Simulation summary

Within EAM (force field), TaTi₃Mo₅ intermetallic in Cm, No. 8 is found to have a bulk modulus B of 190 GPa.
the ordered In₀.₂₅Ga₀.₇₅P₀.₇₅As₀.₂₅ (112̄0) surface in R3m, No. 160 (film thickness 9.9 Å) was studied in MS0, where its electron affinity χ equals 4.10 eV.